Computed values

| Compound | System | Method | Remark | Reverse barrier (from the adsorbed products) [eV] |
|---|---|---|---|---|
| α-cristobalite SiO2(101) with 4.9 single silanols per nm² | reaction Zn-O-H* + SiH(NMe2)3 → Zn-O-SiH(NMe2)2* + HNMe2 (next cycle's ligand exchange; following O-H* + ZnMe2 → O-ZnMe* + CH4 and then O-ZnMe* + H2O → O-Zn(OH)* + CH4; the grafted Zn is bonded to one O and one OH of the surface), 1.63 nm² cell | RPBE//r2SCAN+rVV10 | r2SCAN+rVV10 missed its lab check on barriers; a higher saddle may lie on the way; the barrier may be largely the molecule's release from another site; the by-product is still bonded; the reference surface relaxed to a lower form | 0.01 |